Simulation summary

HSE06 hybrid DFT gives the (010) surface of CdSiN2 (Pna21) (10.0 Å film) a mean NN distance of 1.831 Å, a slab thickness between the outermost nuclei of 8.991 Å and a minimum distance between any two atoms of 1.648 Å. DFT (PBEsol) gives Zn substituting for Ni (5-fold site) in Sr2MnNi3Ge4 (C222) (1 in 9) (remark: doubtful: it relaxed to a cell whose proportions differ from the given one's by over 8%) an average DOS within approximately ±0.4 eV of the Fermi level of 0.598 states/eV per atom, a spin polarisation near the Fermi level of 0.85 %, a net magnetic moment of the simulation cell (spin only) of 7.036 Bohr magnetons and a maximum site-projected spin moment of 2.789 Bohr magnetons. DFT (PBEsol) gives CsKMgSnS4 (I222) a static dielectric constant of 9.5. HSE06 hybrid DFT predicts that a (112̄0) slab of PdBaAs (≈9-Å-thick layer) has a work function Φ of 3.27 eV. r2SCAN meta-GGA predicts that tetragonal Hg₃ZnV₁₂N₂ (#107) has a calculated density of 9.079 g/cc, a mean NN distance of 2.298 Å, an a-axis length of 5.776 Å, a lattice parameter c of 14.33 Å, a mean Zn–neighbor distance (12 nearest neighbors) of 2.711 Å and a mean Hg–neighbor distance (12 nearest neighbors) of 2.800 Å. r²SCAN+SOC predicts that an ultrathin sheet of Nb₃Se₂ (remark: doubtful) has an average DOS within approximately ±0.4 eV of the Fermi level of 0.415 states/eV per atom. DFT (PBEsol) gives the (10-10) surface of MgTi2C (P63/mmc) (13.3 Å film) an average DOS within approximately ±0.2 eV of the Fermi level of 0.772 states/eV per atom. r2SCAN meta-GGA predicts that the neutral point defect Si_Rh (12-fold site) in cubic Rh₁₂Ce₄Si (#229) (supercell of 34 atoms) has an average DOS within approximately ±0.4 eV of the Fermi level of 0.830 states/eV per atom. DFT-LDA gives a (110) slab of RuWV₄ (thickness ≈ 8 Å, Fe substituted for the outermost Ru) a computed VBM–CBM gap of 0.00 eV. rev-vdW-DF2 predicts that cubic SnPdRhHf (#216) has an average DOS within approximately ±0.4 eV of the Fermi level of 0.596 states/eV per atom. r2SCAN meta-GGA predicts that tetragonal IrNi₃La₂Ge₄ (#99) has an a-axis length of 4.250 Å and a lattice parameter c of 9.748 Å. r2SCAN meta-GGA gives the neutral point defect V_Ir in cubic InAgIrMg (#216) (supercell of 32 atoms) an average DOS within approximately ±0.4 eV of the Fermi level of 0.338 states/eV per atom. HISS predicts that a (100)-oriented surface of orthorhombic AgPS (#62) (slab thickness = 11.8 Å) has an ionization potential (IP) of 5.28 eV. optB88-vdW predicts that the point defect Te_S in orthorhombic AgCNS (1-in-8 replacement) (remark: doubtful: it includes the strain energy of another functional's geometry) has a ΔE_sub of 1.37 eV. r2SCAN meta-GGA predicts that a (110)-oriented surface of inverse Heusler CoFe₂Si (slab thickness = 5.9 Å) has a magnetic moment per atom of 1.64 μB per atom. r2SCAN meta-GGA gives the neutral point defect V_Ir in hexagonal In₂PdIrMg₄ (#187) (32-atom supercell, referenced to the pure elements) a ΔEf of 1.88 eV. GAM predicts that a (101̄1)-oriented surface of rhombohedral PdCo (#166) (slab thickness = 9.1 Å) has an average DOS within approximately ±0.2 eV of the Fermi level of 1.084 states/eV per atom, a spin polarisation near the Fermi level of -71.97 % and a maximum site-projected spin moment of 2.024 Bohr magnetons. PET-OMAD-S (machine-learned potential) predicts that the neutral point defect Tiᵢ in tetragonal titanium monotelluride (#129) (in the tellurium-rich limit, using a cell of 32 atoms) (remark: doubtful: it includes the strain energy of another functional's geometry) has a ΔEf of 3.10 eV. DFT (PBEsol) predicts that rhombohedral BiMg₂N (#166) has a bulk modulus K of 75 GPa. r2SCAN meta-GGA gives the neutral point defect Pd_Ca in tetragonal InPd₄Ca₂Sb₃ (#115) (supercell of 30 atoms) an average DOS within approximately ±0.4 eV of the Fermi level of 0.466 states/eV per atom. MS-B86bl gives the neutral point defect V_Y (site 1 of 2) in monoclinic HfY₂CaAs₄ (#10) (supercell of 32 atoms) an average DOS within approximately ±0.4 eV of the Fermi level of 0.292 states/eV per atom. HSE12s predicts that a (010)-oriented surface of orthorhombic Zn₃Sr₂O₅ (#71) (slab thickness = 4.2 Å) has an ionization potential (IP) of 5.82 eV. AM05 gives the point defect As_P in orthorhombic GaSrP (#62) (1-in-8 replacement) (remark: doubtful: it includes the strain energy of another functional's geometry) a ΔE_sub of 0.04 eV. DFT (PBEsol) gives the neutral point defect Hᵢ in hexagonal Ru₅Si₃ (#193) (supercell of 32 atoms) an average DOS within approximately ±0.4 eV of the Fermi level of 0.710 states/eV per atom. HSE12s gives the (100) surface of ZnGeO3 (Pnma) (7.6 Å film) a CBM depth below vacuum of 4.31 eV. DFT (PBEsol) gives a (100)-oriented surface of monoclinic CuScSSe (#12) (slab thickness = 12.4 Å) a surface energy γ of 0.40 J/m². HSE06 hybrid DFT predicts that the neutral point defect V_Ti (site 4 of 4) in triclinic Ti₃Se₅ (#2) (supercell of 32 atoms) has an average DOS within approximately ±0.4 eV of the Fermi level of 0.294 states/eV per atom. DFT (PBEsol) predicts that the (100) surface of BaPt4Si4 (I4/m) (12.7 Å film) has a work function Φ of 4.29 eV. PET-OMAD-S (machine-learned potential) gives SrPtAuAl5 (Imm2) a bulk modulus K of 84 GPa. r2SCAN meta-GGA predicts that the neutral point defect Te_S in a sheet of Ga₃In₃STe₅ (supercell of 60 atoms) has a computed widest gap in the density of states around EF of 1.538 eV and a computed highest occupied to lowest unoccupied eigenvalue gap of 1.538 eV. r2SCAN meta-GGA gives Sb substituting for P (next to 3 Al and 1 In) in InAl5N3P3 (P3m1) (1 in 12) an average DOS within approximately ±0.4 eV of the Fermi level of 0.096 states/eV per atom. DFT-LDA gives a (100)-oriented surface of D022 vanadium trialuminide (#139) (slab thickness = 7.5 Å) a work function Φ of 4.37 eV.